At the DFT-PBEsol level, the band of the wag of NH2 bonded to Si (4 modes per cell) at the reacting site before the step N-H* + HfCl4 → N-HfCl3* + HCl on Si(100)-2×1 saturated with one NH2 and one H per dimer (NH2 groups aligned on one side of the row) (1.2 nm² cell) (remark: not checked against measurements) shows an IR intensity per cell with the field normal to the surface of 190 km/mol.
At the r2SCAN+rVV10 level, the band of the O-H stretch of weakly hydrogen-bonded OH bonded to two Zn (one mode per cell) at the reacting site before the step O-H* + O-MoO2Cl* → (O)2MoO2* + HCl (earlier: MoO2Cl2 binds at O-H and loses Cl as HCl) on amorphous InGaZnO4 with 6.9 OH per nm² (1.2 nm² cell) (remark: not checked against measurements; one small patch, and a learned potential made the glass) shows an IR intensity per cell with the field normal to the surface of 39 km/mol.